First-principles data

Calculations on MgTc(BO3)2 [R-3, #148] with r²SCANh yield an E_form of -2.5 eV per atom.